cubic LuZr3N4 (Pm-3m, No. 221) / LDA / average volume per atom 11.8 Å³ per atom
monoclinic Al3H4F5 (C2/c, No. 15) / r²SCAN / average volume per atom 9.9 Å³ per atom